Simulation summary

dried non-crystalline SiO₂ with strained, surface-exposed Si and free OH at an areal density of 1.4 nm⁻², Br atom (in Br3Hf; bonded to Hf; one of 2 alike) of reacted HfBr4 (split into Br3Hf (on O and Si) and Br (on Si)), at a coverage of 0.69/nm² by r2SCAN+rVV10 (remark: one small patch, and a learned potential made the glass; the surface is metastable, as it has a lower form; other products may be lower) → Br–Hf bond length 2.56 angstrom, height along the surface normal, measured from the adsorbate-free slab's topmost heavy atom -0.5 angstrom
clean ruthenium (0001) surface, reaction HfI4 → HfI3* + I* at a full inhibitor layer of pyridine (bound by pyridine → pyridine*; 2.5 per nm²), less one molecule per cell,, 1.57 nm² of surface per supercell by rev-vdW-DF2//r2SCAN+rVV10 (remark: not checked against measurements; other bonds change too; the inhibitors move aside, over an unknown barrier) → transition-state energy relative to the separated reactants -3.33 eV, transition-state energy relative to the adsorbed state 0.18 eV, change in transition-state energy on inhibition, inhibited minus uninhibited, most favourable site on each surface 1.60 eV, reaction energy before product desorption, relative to the separated reactants -3.41 eV
InGaZnO₄ in a low-density amorphous state at 5.53 g/cm³, O atom (neighbours Ga at 1.82 Å (which has 4 O), Zn at 1.99 Å (4 O), In at 2.10 Å (5 O)), undefected host, quenched structure no. 2, broadening width 1 eV, energies corrected to reproduce the experimental peak in ZnO by LAK with a full core hole on r2SCAN geometries (remark: such values missed their lab check; a learned potential made the glass) → O K-edge onset energy (σ = 0.25 Mb) 531.53 eV, center of gravity of the O K-edge absorption from 528 to 548 eV 538.54 eV, O K-edge XAS peak position (1st of 4 peaks) 533.9 eV, E_peak (O K-edge XAS, 2nd of 4 peaks) 535.8 eV, O K-edge photoabsorption peak location (no. 3 of 4) 539.3 eV, energy of the 4th of 4 peaks in the oxygen K-edge X-ray absorption spectrum 545.7 eV
monoclinic hafnium(IV) oxide, Sn-on-Hf substitution by r2SCAN with HSE06 band edges (remark: a further charge may be stable) → most positive thermodynamically stable charge state 0.00 e, lowest stable charge state -2 e